Simulation summary

rhombohedral AlFe<sub>3</sub>O<sub>6</sub> (R32) (transition: Néel) was studied in PBE+U fit to orders, where its paramagnetic Curie temperature θ<sub>p</sub> by total-energy mapping of magnetic orders equals -1161 K.